Simulation summary

formula, symmetry, experiment, functional, calculated E_g^dir [eV]
wurtzite magnesium selenide, "P63mc, No. 186", "MgSe (zincblende, F-43m): band gap 4.0 eV", PBEsol, 2.524